Task: estimate the GGA-PBEsol result for tetragonal Hf₂PbSiO₈ in I4̄m2, #119.
Answer: electron effective mass m* 0.57 m_e

Q: What does GGA-PBEsol give for rhombohedral KLaAsCl in R3m, #160?
A: The electron effective mass m* is 1.03 m_e.

Task: estimate the r²SCAN result for Cu2AlGaO4 in Imm2 (+1% biaxial strain in the (001) plane, other dimensions held).
Answer: electron effective mass m* 0.55 m_e

Q: What does GGA-PBE give for rhombohedral Sr₂OSe in R3̄m, #166?
A: The electron effective mass m* is 0.46 m_e.

Q: What does LDA give for RbBe2BO3F2 in R32 (-1% uniaxial strain along [0001])?
A: The electron effective mass m* is 0.54 m_e.

Task: estimate the GGA-PBEsol result for orthorhombic BaPbTi₂O₆ in Amm2, #38 (ε_biax = +1.5% in the (001) plane).
Answer: electron effective mass m* 0.79 m_e

Task: estimate the GLLB-SC result for tetragonal AlSiGeTaO₈ in I4̄m2, #119 (ε_biax = -0.5% in the (001) plane).
Answer: electron effective mass m* 1.22 m_e

Q: What does GGA-PBEsol give for trigonal ordered Ge₁.₅Si₁.₅N₄ in P3, #143 (ε_biax = +2% in the (112̄0) plane)?
A: The electron effective mass m* is 0.37 m_e.